First-principles data

| formula | system | method | remark | result |
|---|---|---|---|---|
| otherwise bare AlSb(110) | reaction C2H5* + H* → C2H6(g) (recombinative desorption) at two bonded surface atoms (Al-C2H5 and Sb-H), 1.61 nm² cell | transition-state theory on RPBE//r2SCAN+rVV10 | r2SCAN+rVV10 missed its lab check on barriers | log10(k/s⁻¹) at 400 °C 4.6; log10(k/s⁻¹) at 550 °C 6.1; log10(k/s⁻¹) at 700 °C 7.1 |
| (0001) surface of α-Al2O3, hydroxylated with 15.3 bridging OH per nm² | reaction O-Al(iBu)2* + H2O → O-Al(iBu)(OH)* + isobutane (co-reactant's ligand exchange; following O-H* + Al(iBu)3 → O-Al(iBu)2* + isobutane; the grafted Al is bonded to one O and one OH of the surface), 1.37 nm² cell | transition-state theory on HSE06-D3(BJ)//r2SCAN+rVV10 | r2SCAN+rVV10 missed its lab check on barriers | log10 of the first-order rate constant in s⁻¹ for barrier crossing from the adsorbed state at 300 °C 4.8; log10 of the first-order rate constant in s⁻¹ for barrier crossing from the adsorbed state at 400 °C 5.9 |